Simulation summary

[HSE06] H3AsO3 (R3c): theoretical minimum direct band gap = 5.79 eV
[HSE06] tetragonal LiGa2SbSe2 (I-4m2, #119): theoretical minimum direct band gap = 0.90 eV
[HSE06] monoclinic K2S2O5 (P21/m, #11): theoretical minimum direct band gap = 4.80 eV
[HSE06] monoclinic HB4O5F3 (P21, #4): theoretical minimum direct band gap = 10.11 eV